First-principles data

Calculations on SiGe3C6 (space group Cm) with hybrid DFT (HSE06) (remark: doubtful: two programs disagree under PBEsol) yield a computed band gap of 1.3 eV.

With B3LYP, we obtain for Sb2Se3 (space group P-3m1) a computed band gap of 1.1 eV. In the lab, Sb2Se3 (Pnma) shows a band gap of 1.2 eV (300 K).